DFT results

[HISS] an O vacancy with added 2 H near the interface of amorphous SiO2 on amorphous InGaZnO4 (model 2), 5.7 Å into the amorphous SiO2 from interface 2 (remark: one site in one model; the passivant doesn't stay bonded at the defect; includes a wider rearrangement of the stack; an unsure charge correction; not checked against measurements): binding energy (positive if bound) relative to 2 free H atoms (Fermi level at the VBM of amorphous InGaZnO4) = 11.32 eV, binding energy (positive if bound) relative to 2 free H atoms (Fermi level at mid-gap of amorphous InGaZnO4) = 7.76 eV
[HSE06] V_O with 2 added H near the a-Al2O3/a-InGaZnO4 interface, depth in a-Al2O3 = 1.4 Å, relative to interface 2 (remark: one site in one model; a nearby site is lower; a lower state of another sort isn't counted; a lower structure may be missing; not checked against measurements): binding energy (positive if bound) relative to 2 free H atoms (charge +2 before and after) = 5.46 eV, binding energy (positive if bound) relative to 2 free H atoms (Fermi level at the CBM of amorphous InGaZnO4) = 5.46 eV
[r2SCAN] V_O with 2 added H near the a-HfO2/a-InGaZn4O7 interface, depth in a-InGaZn4O7 = 0.9 Å, relative to interface 2 (remark: one site in one model; a nearby site is lower; a lower state of another sort isn't counted; not checked against measurements): binding energy (positive if bound) relative to 2 free H atoms (charge +1 before and after) = 4.20 eV
[HISS] V_O with 2 added H near the a-Al2O3/a-SiO2 interface, depth in a-Al2O3 = 0.6 Å, relative to interface 1 (remark: one site in one model; a lower structure may be missing; includes a wider rearrangement of the stack; not checked against measurements): binding energy (positive if bound) relative to 2 free H atoms (charge +2 before and after) = 5.94 eV, binding energy (positive if bound) relative to 2 free H atoms (Fermi level at mid-gap of amorphous Al2O3) = 5.94 eV
[r2SCAN] V_O with 2 added H near the a-HfO2/a-InGaZnO4 interface, depth in a-InGaZnO4 = 2.4 Å, relative to interface 1 (remark: one site in one model; includes a wider rearrangement of the stack; a lower structure may be missing; not checked against measurements): binding energy (positive if bound) relative to 2 free H atoms (charge +2 before and after) = 5.11 eV